Formula	Case	Functional	Remark	⁶⁷Zn NMR quadrupolar coupling parameter C_Q [MHz]	Asymmetry parameter of the nuclear quadrupole interaction
amorphous InGaZnO4 of low density (5.24 g/cm³)	Zn atom (with a share of the trapped electrons; neighbours O at 1.92 and 1.94 Å; nearest metal Ga at 2.55 Å; 1.4 Å from the defect) at an O vacancy (charge 0; the missing O was bonded to 1 Ga and 2 Zn; nearest metals Zn at 1.4 Å, Zn at 1.6 Å, Ga at 1.6 Å, Zn at 3.5 Å and Ga at 3.6 Å)	DFT-r2SCAN	such values missed their lab check; a learned potential made the glass	43.8	0.19